First-principles data

1. hydrogen-terminated Si(001) 2×1 surface, band of the twist of BH2 bonded to Ge and Si (mixed with the Ge-B stretch of BH2 bonded to Ge and Si; the higher in wavenumber of 2 such; one mode per cell) at the reacting site after the step BH3(g) + H* → BH2* + H2(g) (at a surface Ge atom next to Si), 2.4 nm² per periodic cell: DFT (PBEsol) (remark: not checked against measurements; the product may have lower forms) out-of-plane IR intensity per cell 0.3 km/mol
2. pair of neutral Ar and La atoms in vacuum, lowest state found, E_int/V_nn, with V_nn the nuclear repulsion energy: scalar-relativistic r²SCAN (remark: not checked against measurements) Coulomb screening function at an internuclear distance of 0.25 Å 0.176, Coulomb screening function at an internuclear distance of 0.3 Å 0.137, Coulomb screening function at an internuclear distance of 0.35 Å 0.107, Coulomb screening function at an internuclear distance of 0.4 Å 0.0863, Coulomb screening function at an internuclear distance of 0.45 Å 0.0708, Coulomb screening function at an internuclear distance of 0.5 Å 0.0587
3. interstitial O in amorphous Ga2O3, at a site where it rests at charge 0 as a peroxide ion, with O bonded to Ga at 1.95 Å, Ga at 2.10 Å, and O bonded to Ga at 1.93 Å, Ga at 2.01 Å: DFT (r2SCAN) (remark: a learned potential made the glass; not checked against measurements, and a related check on crystals missed; a single hole may be bound too weakly; one site in one model) trap depth E_c − E_t (-/0) 1.61 eV, trap depth E_c − E_t (2-/-) 1.14 eV, trap level E_t − E_v (-/0) 0.85 eV, trap level E_t − E_v (2-/-) 1.32 eV
4. interstitial F in amorphous Ga-Zn oxide (Ga:Zn = 2:1), at a site where it rests at charge -1 as a fluoride ion, with F bonded to Zn at 1.97 Å, Zn at 2.01 Å, Fermi level at the conduction band minimum, against ½F2: DFT (r2SCAN) (remark: a learned potential made the glass; not checked against measurements; one site in one model) defect formation energy, q = -1 -3.75 eV
5. gaseous CH2Ph, name: benzyl radical: ωB97M-V//ωB97X-D3(BJ) contribution of carbon 2p atomic orbitals to the molecular orbital holding the excess electron in the relaxed anion 99 %, r_rms of the extra electron's orbital in the relaxed anion 2.3 Å
6. amorphous indium gallium zinc oxide with an atomic ratio of In:Ga:Zn = 4:1:1, In atom (bonded to 6 O at 2.10 to 2.40 Å), no defects, quench #3: LAK on r²SCAN geometries (remark: such values missed their lab check, which had only other elements; a learned potential made the glass) ¹¹⁵In quadrupole coupling C_Q (eQV_zz/h) 151 MHz
7. Al(N(CH3)2)Cp adsorbed on Al/Co-terminated CoAl(110): rev-vdW-DF2 (remark: this method missed its lab check) formation energy ΔE_f with respect to solid aluminum and gaseous CH₄, NH₃ and H₂ 4.58 eV
8. monoclinic HfO₂(001) after amination, with bridge-bonded NH₂ at 3.8 nm⁻² and bridge-bonded OH at 3.8 nm⁻², surface Hf atom (bonded to 5 O and N, and to O of the adsorbate; 1.2 Å below the adsorbate-free surface's top heavy atom) beside reacted acetic acid (split into C2H3O2 (on Hf) and H (on N)), θ = 0.95 nm⁻²: HSE06 ΔSCF on r²SCAN+rVV10 geometries (remark: its lab check passed, but had no case like this; the surface is metastable, as it has a lower form; its calibration, in a metal, may not carry over; other products may be lower; less sure for a transition metal in a compound) Hf 4f7/2 binding energy (referenced to the vacuum level of the adsorbate-free surface, calibrated to one measured line) 20.79 eV
9. the gas-phase dissociative ionization e⁻ + AlClBr2 → AlBr2⁺ + Cl + 2 e⁻: PBE0-D3(BJ)//ωB97X-D3(BJ) (remark: not checked against measurements) thermochemical reaction threshold ΔE(0 K) 12.40 eV
10. AlN (space group F4̄3m), Tl_Al at the (111) intrinsic stacking fault, 0 charge state, referenced to the corresponding site in the bulk: HSE06 on r²SCAN geometries (VASP) (remark: not checked against measurements) site energy ΔE in a hexagonal (h) stacking environment, 0.3 Å from the centre of the planar defect towards the cation-terminated face 0.261 eV, site energy at 2.2 Å from the fault center toward the anion face (hexagonal stacking) 0.095 eV, relative defect energy ΔE at a cubic (k) site 4.7 Å from the fault mid-plane towards the anion-polar face -0.004 eV
11. rearranged form of amorphous SiO2 with F, one impact of a neutral 25 eV Ar atom, incident along the normal, on a line that passes 0.56 Å from F 1.4 Å below the top and 0.92 Å from Si 2.3 Å below the top, slab at 0 K, at the moment of the greatest force on the projectile: DFT (r2SCAN) (remark: not checked against measurements; one trajectory, not a mean; a learned potential made the glass) P.E. w.r.t. the resting slab and a non-interacting projectile 8.56 eV
12. bixbyite In2O3 (space group Ia-3), Cr on In's site, C2-symmetric In site, charge +1, 2 unpaired electrons: DFT (r2SCAN) smallest eigenvalue of the on-site force-constant matrix of Cr 17.1 eV/Å², on-site IFC of Cr (intermediate axis) 20.5 eV/Å², Cr self-force constant along the stiffest principal axis 23.2 eV/Å²
13. zinc-blende GeSi (space group F4̄3m), point defect Oᵢ, ordered host, 1×10²⁰ defects per cm³ in charge state 0: HSE06 (partly with r²SCAN force constants) + T-matrix and Boltzmann transport (remark: the same calculation in r2SCAN missed its lab check; from a small supercell, whose images affect the defect strongly; the real, disordered material conducts heat much less well; rough, as an atom is too loosely held to be harmonic) average defect scattering rate of 0.5 THz phonons from the force-constant difference alone 0.0025 ns⁻¹, average defect scattering rate of 1 THz phonons from the force-constant difference alone 0.17 ns⁻¹, average defect scattering rate of 1.5 THz phonons from the force-constant difference alone 45 ns⁻¹, average defect scattering rate of 2 THz phonons from the force-constant difference alone 7.1 ns⁻¹, average defect scattering rate of 3 THz phonons from the force-constant difference alone 49 ns⁻¹, average defect scattering rate of 4 THz phonons from the force-constant difference alone 29 ns⁻¹
14. the second transition state in the aqueous cleavage of the Si-O bond of SiH(OSiH3)2-OSiH3 (a cluster model of hydrogen silsesquioxane) by acid hydrolysis with H3O⁺, 3 further explicit waters, etchant at 1 mol/L, associative path; at this point: Si-O breaks and H transfer: B3LYP-D4/C-PCM distance between the central Si and the leaving O 2.101 Å, imag. freq. (abs. value) 502 cm-1
15. wet-etch step in which HCl in water breaks the Nb-O bond of the Nb₂O₅ cluster model NbO(OH)₂-ONbO(OH)₂, 3 additional explicit water molecules, 1 M preassociated etchant, incoming ligand binds to the metal first: ωB97M-V/SMD//B3LYP-D4 (remark: this method missed its lab check; includes the metal's uptake of water; the metal may hold too few waters; forms with a further bridge, which can be much lower, were left out) electronic energy of the exit-channel complex relative to the separated-reactant asymptote -81.9 kJ mol⁻¹
16. NiF on the Ni/Si-terminated (111) surface of NiSi: r²SCAN+rVV10//rev-vdW-DF2 (remark: the same calculation in rev-vdW-DF2 missed its lab check; a bond is so stretched that an adsorbate may be little more than its pieces; some starts fell apart, so it may be short-lived) formation energy relative to Ni(s), HF(g) and H₂(g) -1.38 eV
17. 4H-CSi, As_Si-Hᵢ associate, 4H polytype, charge +1, spin 1/2, on the quasi-cubic site of Si, about Cs symmetry, nucleus: As with 3 C at 1.92 Å, part of the defect and with the most spin: PBEsol on HSE06 geometries (remark: this charge is never the stable one) arsenic-75 quadrupolar coupling constant C_Q 7.22 MHz, integrated spin magnetization in the atom's Voronoi volume 0.318 electrons
18. amorphous InGaZnO₄ generated with a cooling rate of 3 K/ps, In atom (bonded to 5 O; 3.40 Å from the defect) at interstitial H (charge -1; as H on metal; nearest metals Zn at 1.6 Å, Ga at 2.0 Å, Zn at 2.2 Å, Zn at 2.8 Å and Ga at 2.9 Å): HSE06 on r²SCAN geometries (remark: such values missed their lab check, which had only other elements; a learned potential made the glass; usually not the lowest form at this charge) ¹¹⁵In quadrupole coupling C_Q (eQV_zz/h) -285 MHz
19. gas-phase oxidative addition Ru(PhEt) + SiH2Cl2 → Ru(SiH2Cl)(PhEt)Cl, PhEt: ethylbenzene: PBE0-D3(BJ)//ωB97X-D3(BJ) (ωB97X-V for some structures) (remark: the same calculation in ωB97M-V missed its lab check on transition metals' reaction enthalpies) enthalpy change of the reaction at 298 K -209.3 kJ mol⁻¹
20. IrF₆* → IrF₅* + F* on Ir(111) already carrying 5.8 × 10¹⁴ NH/cm², slab cell with a surface area of 1.03 nm²: RPBE//rev-vdW-DF2 (remark: the layer rearranges into a higher form than its reference, and a lower one may exist) reaction barrier measured from the adsorbed reactant 0.75 eV, TS energy vs. gas-phase reactant -1.12 eV, ΔE_TS relative to the clean surface (gas-phase reference for both) -0.38 eV
21. the gas-phase dissociative ionization e⁻ + PH2Et → PH2 + C2H5⁺ + 2 e⁻: B2GP-PLYP-D3(BJ)//ωB97X-D3(BJ) (remark: not checked against measurements) thermochemical reaction threshold ΔE(0 K) 10.94 eV
22. a-InZnO (In:Zn = 1:1), In atom (bonded to 5 O; 2.56 Å from the defect) at an O vacancy (charge +2; the missing O was bonded to 4 In; nearest metals In at 2.1 Å, In at 2.3 Å, In at 2.3 Å, In at 2.6 Å and Zn at 3.0 Å): HSE06 on r²SCAN geometries (remark: such values missed their lab check, which had only other elements; a learned potential made the glass) ¹¹⁵In quadrupole coupling C_Q (eQV_zz/h) 311 MHz
23. Cu(111) (clean surface), reaction [C4H10O3P]* + MoCl5 → Cl* + [C4H10O3P]MoCl4* at a full inhibitor layer of butylphosphonic acid (bound by BuPO3H2 → PC4H10O3* + ½ H2; 5.4 per nm²), less one molecule per cell,, in-plane cell area 1.48 nm²: optB88-vdW//r²SCAN+rVV10 (remark: not checked against measurements; the reference layer relaxed to a lower form; the top may be a constrained point on the way into the layer) transition-state level, with the zero of energy at the separated reactants 0.07 eV
24. Ru(0001) (clean surface), reaction Hf(NMe2)4 → Hf(NMe2)3* + NMe2* (Hf(NMe2)4 = tetrakis(dimethylamido)hafnium) at a full inhibitor layer of methanethiol (bound by MeSH → CH3S* + ½ H2; 6.3 per nm²), 10 Pa gas pressure, 1.57 nm² cell: transition-state theory on r²SCAN+rVV10 (remark: not checked against measurements; an unconfirmed saddle; the inhibitors move aside, over an unknown barrier; the product can fall back, so it assumes a further step that takes 1 s; with estimated vibrations) log10 of net reaction events per site per second at 150 °C, disregarding competing reactions -30.4, log10 of net reaction events per site per second at 250 °C, disregarding competing reactions -28.5, log10 of net reaction events per site per second at 350 °C, disregarding competing reactions -27.1